α-AlF3(01-12) + 1 AlF3, ligand transfer F* + Hhfac → hfac* + HF, which hands hfac to the added Al atom (originally bonded to 5 F), cell area 1.92 nm² by r2SCAN+rVV10 (remark: the product has a lower form) → equilibrium length of the newly formed O-Al bond in the optimized product structure 1.73 Å